With r²SCAN+rVV10, we obtain for LiScTe2 (R-3m) a calculated density of 4.95 g/cm^3, a formation energy ΔE_cp relative to the most competing phases of 16 meV atom⁻¹ and a cohesive energy of the solid of 4.09 eV/atom.

With DFT-r2SCAN, we obtain for WCoB (tungsten cobalt boride) (C2/m) a calculated density of 13.80 g/cm^3, a cohesive energy of the solid of 6.61 eV/atom and a N(E_F) of 0.272 per eV per atom. As measured, WCoB (Pnma) has a density of 13.69 g/cm³.